Crystal, Functional, Remark, Migration barrier of the interstitial H [eV]
intragranular diffusion of H in bulk Al, RPBE, the same calculation in r2SCAN missed its lab check, 0.18